Computed values

Q: What does DFT (PBE) give for Al replacing Ge in rhombohedral GeN8Si5 (space group R-3m) (1 in 4)?
A: The lattice constant a is 5.564 Å, the lattice constant c is 13.64 Å, the mean distance from the doped site to its 6 nearest neighbours is 1.965 Å and the change in volume per atom is -0.267 %.

Q: What does DFT (r2SCAN) give for a neutral S vacancy defect (next to 1 Hf and 2 Zr) in a sheet of HfS6Zr2 (27-atom cell, from the pure elements) (remark: doubtful: it includes the strain energy of another functional's geometry)?
A: The defect formation energy is 3.6 eV.